compound & space group & system & functional & remark & result \\
\hline
BN & No. 216 & B_i, defect charge 0, electron spin 1/2, point symmetry close to C_2v & PBEsol on HSE06 geometries & - & total spin population on the B atoms 0.44 electrons; total spin population on the N atoms 0.56 electrons \\
α-quartz SiO2 & - & B_Si–Ge_Si complex, q = +1, S = 1, approximate C1 symmetry & r²SCAN on HSE06 geometries & HSE06, which gave the structure, may spread the hole too far & total spin population on the B atoms -0.03 electrons; total spin population on the Ge atoms 0.00 electrons; total spin population on the O atoms 2.06 electrons; total spin population on the Si atoms -0.02 electrons \\